{"compound": "copper dialuminide (CuAl₂)", "space_group": "No. 140", "system": "Zn randomly substituted for Al, 18% of Al sites, equivalent to 11.9 per 100 total lattice sites", "method": "DFT-PBEsol", "mass density [g cm⁻³]": 5.07, "ΔV/V0 vs. the defect-free crystal with equal site count (uncertainty ≥ 0.5 percentage points) [%]": -1.1}
{"compound": "solid Tl4(OtBu)4", "system": "molecular solid, P4̄3n, 8 f.u. per primitive cell", "method": "rev-vdW-DF2", "mass density [g cm⁻³]": 2.909, "lattice constant [Å]": 17.178}
{"compound": "ruthenium monosilicide (RuSi)", "space_group": "No. 221", "system": "C randomly substituted for Ru, 12% of Ru sites, equivalent to 6.1 per 100 total lattice sites", "method": "DFT-PBEsol", "remark": "the lattice partly rebuilt itself on relaxing", "mass density [g cm⁻³]": 7.86, "ΔV/V0 vs. the defect-free crystal with equal site count (uncertainty ≥ 0.5 percentage points) [%]": 0.9}
{"compound": "ruthenium metal (Ru)", "space_group": "No. 194", "system": "As randomly substituted for Ru, 3.1 defects per 100 lattice sites", "method": "DFT-PBEsol", "mass density [g cm⁻³]": 12.5, "ΔV/V0 vs. the defect-free crystal with equal site count (uncertainty ≥ 0.5 percentage points) [%]": 0.3}